Simulation summary

r²SCAN predicts that V2Ga5 on Ga2AsP(001) has an areal energy density of the interface of 1.09 J/m².
r²SCAN gives a Pt2Si/Si(111) Schottky contact, with interfacial S an areal energy density of the interface of 0.35 J/m².
r²SCAN gives a NiGa/BP(001) Schottky contact an areal energy density of the interface of 1.15 J/m².
r²SCAN predicts that Os on Ge(001) has an areal energy density of the interface of 1.72 J/m².
r²SCAN predicts that a Gd/β-Ga2O3(-201) Schottky contact has an areal energy density of the interface of -6.79 J/m².
r²SCAN gives AuZn on AlN(0001) an areal energy density of the interface of 1.47 J/m².
r²SCAN gives a NbB/AlAs(110) Schottky contact an areal energy density of the interface of 1.75 J/m².
r²SCAN gives Pd2Ga on 3C-SiC(110) an areal energy density of the interface of 2.01 J/m².
r²SCAN gives a LaSi2/InGaP2(001) Schottky contact an areal energy density of the interface of -0.18 J/m².
r²SCAN gives a Hf4CuSi4/F-terminated diamond(110) Schottky contact an areal energy density of the interface of -3.80 J/m².
r²SCAN gives a WIr3/H-terminated diamond(001) Schottky contact an areal energy density of the interface of 3.39 J/m².
r²SCAN predicts that a MoRh3/AlGaN2(000-1) Schottky contact has an areal energy density of the interface of 2.12 J/m².
r²SCAN gives a Sc2Pt/Si(111) Schottky contact an areal energy density of the interface of -0.04 J/m².
r²SCAN predicts that a Rh2P/InAlAs2(001) Schottky contact has an areal energy density of the interface of 1.10 J/m².
r²SCAN gives PtAl2 on ZnO(0001) an areal energy density of the interface of -2.31 J/m².
r²SCAN predicts that a ScNi2/c-BN(001) Schottky contact has an areal energy density of the interface of 2.70 J/m².